Compound	Symmetry	Case	Functional	Remark	Result	experiment
VW	Fd3̄m	(111)-oriented surface	GGA-PBEsol	-	specific surface energy 3.39 J/m^2	-
TaNi5Te2	I4/mmm	-	r²SCAN	-	rigidity modulus 28 GPa; Young's modulus of elasticity 67 GPa	-
TiIrGe	Pnma	O interstitial (Oᵢ)	r²SCAN	-	single-atom oxygen binding energy in the host 1.79 eV; excess volume of the cell with one added O atom over the pristine cell 8.8 Å3; net spin moment change of the simulation cell after inserting one oxygen atom 0.00 Bohr magnetons	-
Sn₃Ta₇O₂₀	Cc	-	r²SCAN	the magnetic order is undecided	largest site-resolved magnetic moment 0.10 Bohr magnetons; magnetization 0.03 T; magnitude of the spin polarization at the Fermi level 49 %; ferromagnetic stabilization energy relative to the lowest competing magnetic order 2.1 meV per magnetic atom	-
Tl₂InAlP₄	I4̄	In on the Tl site (In_Tl)	the study of a defect (r2SCAN, against HSE06's band edges)	-	ΔE_f of the defect at midgap under optimal growth conditions for its formation -0.42 eV	-
K2Ca(HF2)4	P4/nnc	(103) surface	r²SCAN	-	E_vac − E_VBM 8.73 eV	-
Cr₂(TeO₃)₃	P3̄c1	-	r²SCAN	the magnetic order is undecided	largest site-resolved magnetic moment 2.38 Bohr magnetons; magnetization 0.00 T; ferromagnetic stabilization energy relative to the lowest competing magnetic order -17 meV per magnetic atom	-
Mg₉In₁₄GeS₃₂	P1	-	r²SCAN	-	bulk elastic modulus 71 GPa	-
diopside (calcium magnesium metasilicate)	-	-	r²SCAN	-	bulk elastic modulus 116 GPa	bulk modulus = 113 GPa (clinopyroxene, 298 K, adiabatic)
Ta₂FeGe₆	Immm	-	r²SCAN	-	largest site-resolved magnetic moment 2.29 Bohr magnetons; magnetization 0.15 T; magnitude of the spin polarization at the Fermi level 9 %; ferromagnetic stabilization energy relative to the lowest competing magnetic order 12 meV per magnetic atom	-
TiWPd₆	P4/mmm	-	r²SCAN	-	formation energy per atom -0.32 eV atom⁻¹	-
Ti₃Mo₂Ru₂	R3̄m	(011̄5)-oriented surface	r²SCAN	-	specific surface energy 3.02 J/m^2	-
ZnSc₂Se₄	Pnma	neutral vacancy on the Se sublattice (V_Se), Se-rich	r²SCAN	-	E_form 3.59 eV	-
Sc12Co6Bi	Im-3	-	r²SCAN	-	rigidity modulus 43 GPa; Young's modulus of elasticity 110 GPa	-
Hf₃ZrO₈	P1̄	-	an optimally tuned hybrid (PBE-based, with a spin-orbit correction)	-	calculated E_g^dir − E_g (optimally tuned hybrid) 0.07 eV	-
Zr₆GeSi	P4̄	(101)-oriented surface	r²SCAN	-	specific surface energy 1.84 J/m^2	-
CaMgS₂	R3̄m	-	r2SCAN+rVV10	-	volume 20.0 A^3/atom	-
Na₂Pt₂CuAg	C2/m	(101̄)-oriented surface	r²SCAN	on (10−1), with the saddle 0.19 eV below the gas	activation barrier E_a for dissociative adsorption of H₂O(g) calculated with the r2SCAN functional 0.00 eV	-
NaCoTiO₄	P2₁/m	(201̄)-oriented surface, no spin	r²SCAN	-	specific surface energy 1.16 J/m^2	-
Na₃TmSi₂O₇	P6₃	-	r²SCAN	4f levels left out	calculated electronic band gap 4.64 eV	-
CaZr₂O₅	Cmcm	-	HSE	-	formation energy per atom -3.48 eV atom⁻¹	-
FeSb₈(BF₄)₇F₃₆	Pm	anion: F	r2SCAN+rVV10	-	hydrolysis reaction energy ΔE for HF generation -0.10 eV per H₂O	-
Rb₃La₂AuS₄	P2/m	-	r²SCAN	-	formation energy per atom -1.79 eV atom⁻¹	-
Ba₂Ca₂Cu₃O₈	I4/mmm	-	r²SCAN	-	largest site-resolved magnetic moment 0.68 Bohr magnetons; magnetization 0.00 T; magnitude of the spin polarization at the Fermi level 0.00 %; ferromagnetic stabilization energy relative to the lowest competing magnetic order -33 meV per magnetic atom	-
In4AlAs5	C2	-	HSE	-	calculated smallest valence-to-conduction band separation at the same k-point 0.76 eV; calculated E_g (with SOC) 0.66 eV; ρ 5.25 g/cm^3; decomposition energy (negative if stable) 7 meV atom⁻¹	-
Hf₂N₂Te	P4₂/nmc	-	r²SCAN	-	ρ 8.88 g/cm^3; decomposition energy (negative if stable) -44 meV atom⁻¹; atomisation energy per atom 6.57 eV atom⁻¹	-
MgTa₂O₄	Pnnm	-	r²SCAN	-	net spin moment 0.00 μB/atom	-
In₃GaGe₁₀N₁₆	P1	neutral vacancy on the In sublattice (V_In)	r²SCAN	-	change in total cell magnetization due to one vacancy 1 Bohr magnetons	-
LaCu6Ti4Ru4O24	Pmm2	-	r²SCAN	-	bulk elastic modulus 228 GPa	-
Nb₆Tc₇Al	R3̄	(134̄1)-oriented surface	r²SCAN	-	specific surface energy 3.09 J/m^2	-
Ba₂Sb₂O₇	Imma	-	the study of doping limits (r2SCAN, against HSE06's band edges)	-	p-type doping limit above the VBM 0.95 eV; E_CBM − E_pin for n-type doping -0.70 eV	-
CsTa14Nb4W16S4	P4/mmm	-	r²SCAN	-	D(E_F) 0.62 per eV per atom	-